Simulation summary

1. dried amorphous SiO2, with strained, exposed Si and 1.4 free OH per nm², reaction O-H* + RuO4 → O-RuO3(OH)*, 1.45 nm² cell: ωB97M-V//r²SCAN+rVV10 (remark: r2SCAN+rVV10 missed its lab check on barriers; one patch of a glass that a learned potential made; the slab has a lower form) TS energy relative to separated reactants 0.87 eV